First-principles data

At the PBEsol level, GaAlPBi (space group Pmm2) shows a computed energy band gap of 0.00 eV.
According to HSE06, SiS₂ (space group P3₂21) (at 4.5 GPa) has a computed energy band gap of 3.17 eV.
At the PBEsol level, Sc5C (space group R-3m) shows a computed energy band gap of 0.00 eV.
According to HSE06, CdHgS2 (space group Cm) has a computed energy band gap of 1.18 eV.
At the GW (G0W0 from HSE06) level, CsIF6 (space group R-3) (+2% biaxial strain in the (10-10) plane, other dimensions held) shows a computed energy band gap of 7.48 eV.
At the HISS level, FeGa₂Te₄ (iron gallium telluride) (space group P4̄2m) (remark: not the ground state) shows a computed energy band gap of 1.30 eV.
At the vdW-DF3-opt2 level, GaAl₂As₃ (gallium aluminum arsenide) (space group C222) (on the lattice of GaAl2P3) shows a computed energy band gap of 1.25 eV.
At the DD-r²SCANH level, Cs₂RbAlF₆ (cesium rubidium aluminum fluoride) (space group R3̄) (on the lattice of Cs2RbRhF6) shows a computed energy band gap of 12.05 eV.
According to HSE06, AgCuHgSnTe4 (space group I-4) (at 8 GPa) has a computed energy band gap of 0.55 eV.
At the HSE06 level, LaNaOSe (space group P4/nmm) (on the lattice of LaAgOSe) shows a computed energy band gap of 3.84 eV.
According to r²SCAN, Sr₅Te₂S₂Se (space group C2/m) has a computed energy band gap of 2.20 eV.
According to HSE06, LaTaN₂O (space group Pmc2₁) has a computed energy band gap of 2.08 eV. When LaTaN2O (perovskite) is measured, the optical gap is 2.0 eV (powder, 298 K, diffuse reflectance onset).
At the HSE06 level, In2Ga4PAs5 (space group Pmm2) shows a computed energy band gap of 1.01 eV.
At the LDA level, AgSbSn (space group Amm2) shows a computed energy band gap of 0.00 eV.
At the DD-PBE0 level, PbTiTeO₆ (space group P312) shows a computed energy band gap of 3.18 eV.
At the PBEsol+U level, GdCoSi₃ (gadolinium cobalt silicide) (space group Fmm2) shows a computed energy band gap of 0.00 eV.